{"formula": "a-HfO2 (6.7 OH/nm²)", "case": "reaction O-H* + GaCl3 → O-GaCl2* + HCl at a full inhibitor layer of aniline (bound by aniline + OH* → C6H6N* + H2O; 4.2 per nm²), less one molecule per cell,, in-plane cell area 1.19 nm², pressure of the gas 10 Pa", "xc": "transition-state theory on rev-vdW-DF2//r2SCAN+rVV10", "remark": "not checked against measurements; one patch of a glass that a learned potential made; with estimated vibrations", "log10 of the net rate per site in s⁻¹, ignoring competing reactions (150 °C)": 3.0, "log10 of the net rate per site in s⁻¹, ignoring competing reactions (250 °C)": 2.3, "log10 of the net rate per site in s⁻¹, ignoring competing reactions (350 °C)": 1.8}
{"formula": "SiOCH model surface of methylated a-SiO2 (2.8 Si-CH3/nm², 1.4 OH/nm²)", "case": "reaction Ru(tmm)(CO)3 → Ru(tmm)(CO)2* + CO (Ru(tmm)(CO)3 = tricarbonyl(trimethylenemethane)ruthenium) at a full inhibitor layer of bis(dimethylamino)dimethylsilane (bound by SiMe2(NMe2)2 + H* → SiC4H12N* + C2H7N; 0.7 per nm²), in-plane cell area 1.45 nm², pressure of the gas 10 Pa", "xc": "transition-state theory on r2SCAN+rVV10", "remark": "not checked against measurements; a spectator ligand has slipped on or left its metal; from a constrained structure, not a true saddle; one patch of a glass that a learned potential made; the constraint may raise the top; the slab may have a lower form; the true top may be higher; with estimated vibrations", "log10 of the net rate per site in s⁻¹, ignoring competing reactions (150 °C)": -23.6, "log10 of the net rate per site in s⁻¹, ignoring competing reactions (250 °C)": -19.2, "log10 of the net rate per site in s⁻¹, ignoring competing reactions (350 °C)": -16.2}
{"formula": "bare W(110)", "case": "reaction MoO2(acac)2 → C10H13MoO6* + H* (by C-H scission; MoO2(acac)2 = bis(acetylacetonato)dioxomolybdenum) at a full inhibitor layer of (dimethylamino)trimethylsilane (bound by SiMe3(NMe2) → SiC5H14N* + ½ H2; 2.0 per nm²), less one molecule per cell,, 1.48 nm² cell, gas at 10 Pa", "xc": "transition-state theory on optB88-vdW//r2SCAN+rVV10", "remark": "not checked against measurements; with estimated vibrations", "log10 of the net rate per site in s⁻¹, ignoring competing reactions (150 °C)": 4.2, "log10 of the net rate per site in s⁻¹, ignoring competing reactions (250 °C)": 4.1, "log10 of the net rate per site in s⁻¹, ignoring competing reactions (350 °C)": 4.1}
{"formula": "bare Ru(0001)", "case": "reaction [C2H3O2]* + CoCp2 → C5H5* + [C2H3O2]Co(C5H5)* (CoCp2 = bis(cyclopentadienyl)cobalt) at a full inhibitor layer of acetic acid (bound by AcOH → C2H3O2* + ½ H2; 7.6 per nm²), 1.57 nm² cell, gas at 10 Pa", "xc": "transition-state theory on rev-vdW-DF2//r2SCAN+rVV10", "remark": "not checked against measurements; from a constrained structure, not a true saddle; the final products' energy is unknown; with estimated vibrations", "log10 of the net rate per site in s⁻¹, ignoring competing reactions (150 °C)": -62.8, "log10 of the net rate per site in s⁻¹, ignoring competing reactions (250 °C)": -51.0, "log10 of the net rate per site in s⁻¹, ignoring competing reactions (350 °C)": -42.9}
{"formula": "clean TiN (100) facet", "case": "reaction Ru(EtCp)2 → C14H17Ru* + H* (by C-H scission, on the surface's metal atoms; Ru(EtCp)2 = bis(ethylcyclopentadienyl)ruthenium) at a full inhibitor layer of (dimethylamino)dimethyl(octyl)silane (bound by SiMe2(nOct)(NMe2) → SiC12H28N* + ½ H2; 1.1 per nm²), in-plane cell area 1.78 nm², pressure of the gas 10 Pa", "xc": "transition-state theory on r2SCAN+rVV10", "remark": "not checked against measurements; assumes that the H is carried off; its electronic state is in doubt; with estimated vibrations", "log10 of the net rate per site in s⁻¹, ignoring competing reactions (150 °C)": -12.9, "log10 of the net rate per site in s⁻¹, ignoring competing reactions (250 °C)": -10.6, "log10 of the net rate per site in s⁻¹, ignoring competing reactions (350 °C)": -9.0}